Computed values

compound & symmetry & functional & result \\
\hline
MgHgTe2 & P3m1 & LDA+SOC & shear modulus (Hill average) 12.98 GPa; Young's modulus (Hill average) 35.34 GPa; elastic constant C11 62.12 GPa; elastic constant C12 36.74 GPa; elastic constant C13 29.03 GPa; elastic constant C33 68.57 GPa \\
As$_3$GePSnZn$_2$ & P1 & MACE-MPA-0 (machine-learned potential) & shear modulus (Hill average) 27.82 GPa; Young's modulus (Hill average) 72.97 GPa; highest zone-centre vibration of the computed cell 322.7 cm⁻¹; energy of mixing from Zn2Ge2PAs3 and Zn2Sn2PAs3 in the C2 structure 5.992 meV/atom; Poisson's ratio (Hill average) 0.311; longitudinal speed of sound in a polycrystal 4.515 km/s \\
Al4GaP3Se3 & Pmm2 & MACE-MPA-0 (machine-learned potential) & shear modulus (Hill average) 31.24 GPa; Young's modulus (Hill average) 79.07 GPa; highest zone-centre vibration of the computed cell 426.3 cm⁻¹; energy of mixing from Ga5P3Se3 and Al5P3Se3 in the Pmm2 structure -9.816 meV/atom; Poisson's ratio (Hill average) 0.266; longitudinal speed of sound in a polycrystal 5.411 km/s \\
rubidium cesium scandium telluride (RbCsSc$_2$Te$_4$) & P$\bar{6}$m2 & PET-MAD-S 1.6 (machine-learned potential) & shear modulus (Hill average) 20.40 GPa; Young's modulus (Hill average) 50.47 GPa; elastic constant C11 56.27 GPa; elastic constant C12 17.01 GPa; elastic constant C13 19.50 GPa; elastic constant C33 64.03 GPa \\
O$_8$Si$_3$Sn & Cmmm & PET-OMAD-S (machine-learned potential) & shear modulus (Hill average) 160.2 GPa; Young's modulus (Hill average) 397.9 GPa; Poisson's ratio (Hill average) 0.242; longitudinal speed of sound in a polycrystal 9.549 km/s; transverse speed of sound in a polycrystal 5.571 km/s; elastic Debye temperature 888.6 K \\
strontium silver selenide (SrAg$_2$Se$_2$) & P$\bar{3}$m1 & PET-MAD-S 1.6 (machine-learned potential) & shear modulus (Hill average) 16.12 GPa; Young's modulus (Hill average) 43.69 GPa; elastic constant C11 82.91 GPa; elastic constant C12 37.59 GPa; elastic constant C13 35.00 GPa; elastic constant C33 72.13 GPa \\
scandium indium nitride (ScInN$_2$) & P3m1 & PET-OMat-S (machine-learned potential) & shear modulus (Hill average) 50.11 GPa; Young's modulus (Hill average) 133.0 GPa; elastic constant C11 211.4 GPa; elastic constant C12 105.2 GPa; elastic constant C13 90.92 GPa; elastic constant C33 166.7 GPa \\
AgCuAu$_2$ intermetallic & Pmm2 & PET-OMAD-S (machine-learned potential) & shear modulus (Hill average) 31.71 GPa; Young's modulus (Hill average) 88.72 GPa; Poisson's ratio (Hill average) 0.399; longitudinal speed of sound in a polycrystal 3.544 km/s; transverse speed of sound in a polycrystal 1.453 km/s; elastic Debye temperature 195.9 K \\
HfN$_2$OZr & I4mm & DFT (PBEsol) & shear modulus (Hill average) 40.91 GPa; Young's modulus (Hill average) 113.1 GPa; elastic constant C11 197.4 GPa; elastic constant C12 137.5 GPa; elastic constant C13 129.5 GPa \\
WAg$_5$ intermetallic & R32 & SevenNet-0 (machine-learned potential) & shear modulus (Hill average) 28.24 GPa; Young's modulus (Hill average) 77.94 GPa; elastic constant C11 143.8 GPa; elastic constant C12 95.89 GPa; elastic constant C13 84.55 GPa; elastic constant C33 157.4 GPa \\
As$_6$Mg$_4$PV & Cm & PET-OMAD-S (machine-learned potential) & shear modulus (Hill average) 10.81 GPa; Young's modulus (Hill average) 30.29 GPa; highest zone-centre vibration of the computed cell 380.1 cm⁻¹; energy of mixing from Mg2PAs3 and Mg2VAs3 in the Cmc21 structure -6.405 meV/atom; Poisson's ratio (Hill average) 0.401; longitudinal speed of sound in a polycrystal 4.296 km/s \\
sodium lithium selenide (Na$_3$LiSe$_2$) & P$\bar{4}$m2 & MACE-MPA-0 (machine-learned potential) & shear modulus (Hill average) 14.72 GPa; Young's modulus (Hill average) 37.35 GPa; elastic constant C11 47.32 GPa; elastic constant C12 17.56 GPa; elastic constant C13 15.72 GPa; elastic constant C33 49.80 GPa \\